DFT results

Compound & Symmetry & System & Functional & Remark & Formation energy from the elements [eV atom⁻¹] \\
\hline
As2 La1 Zn2 & P-3m1 & - & HSE06 & doubtful: it includes the strain energy of another functional's geometry & -0.81 \\
silicon monotelluride & P-3m1 & 2D slab, 1 ML & HSE06 & doubtful: it includes the strain energy of another functional's geometry & 0.04 \\